Simulation summary

crystal  symmetry  case  functional  result
Ba2Zn2SiSn  P-6m2  -  MACE-MPA-0 (machine-learned potential)  wavenumber of the lowest-lying optical phonon at the Brillouin zone centre (negative if imaginary) 57.17 cm^-1
KLuSe2  P-3m1  +2% biaxial strain in the (10-10) plane  GGA-PBEsol  wavenumber of the lowest-lying optical phonon at the Brillouin zone centre (negative if imaginary) 71.31 cm^-1; direction-averaged optical dielectric constant 5.665; static refractive index n(0) averaged over directions 2.380
Cu3Ga  Pm-3m  -  HSE  wavenumber of the lowest-lying optical phonon at the Brillouin zone centre (negative if imaginary) 148.5 cm^-1
Ga3N2As  P3m1  biaxial ε∥ = -1%, (10-10) plane  GGA-PBEsol  wavenumber of the lowest-lying optical phonon at the Brillouin zone centre (negative if imaginary) 34.50 cm^-1